Calculated properties

Q: What does DFT (r2SCAN) give for PbSi7C2 [Cm, No. 8]?
A: The density of states within about 0.4 eV of the Fermi level is 0.061 states/eV per atom.

Q: What does r2SCAN+D3(BJ)-ATM give for a H atom occupying an O lattice site (next to 1 V) in ZrV2O7 (zirconium vanadium oxide) [Pa-3, No. 205] (1 out of 28) (remark: doubtful)?
A: The theoretical widest gap near the Fermi level is 2.390 eV.
As measured, undoped ZrV2O7 (Pa-3) has an optical gap of 2.05 eV (ceramic, 298 K, UV-vis absorption).

Task: estimate the PBEsol+SOC result for the (101) surface of Gd2O2Te [I4/mmm] (11.2 Å film).
Answer: largest spin moment on one atom 6.731 μB and largest orbital moment on one atom, in size 0.027 μB

Task: estimate the DFT (r2SCAN) result for the CmO2(110) surface [Fm-3m, No. 225] (9.5 Å thick film).
Answer: magnetic moment 2.00 μB per atom

Q: What does TM give for a Si atom occupying a Sb lattice site (3-fold site) in kagome KV3Sb5 (1 out of 15) (remark: doubtful: it includes the strain energy of another functional's geometry)?
A: The substitution energy is 0.43 eV.

Task: estimate the DFT (r2SCAN) result for the (001) surface of TaPd2 [I4/mmm] (4.2 Å film).
Answer: work function 4.96 eV

Task: estimate the HSEsol result for the (10-11) face of Ru2Pt3 intermetallic [R-3m, No. 166] (4.7 Å thick film).
Answer: work function 5.37 eV

Q: What does DFT (PBEsol) give for the (110) face of CaZn intermetallic [Pm-3m, No. 221] (10.2 Å thick film)?
A: The work function is 3.12 eV.